DFT results

YGeTaO6 [P312] was studied in GGA-PBEsol, where its energy relative to the P-31c ordering equals 1.959 meV atom⁻¹.